First-principles data

Zn5Be4Fe3Si6O24 [P1] was studied in r²SCAN+U, at 300 K with vibrations, where its V(300 K) from r2SCAN+U including phonons equals 10.29 Å^3/atom. Mn₂TiO₆ [P-31m] was studied in r²SCAN+U, at 300 K with vibrations, where its V(300 K) from r2SCAN+U including phonons equals 9.61 Å^3/atom. Within r²SCAN+U, at 300 K with vibrations, MoBO₄ [I4₁/amd] is found to have a V(300 K) from r2SCAN+U including phonons of 8.94 Å^3/atom.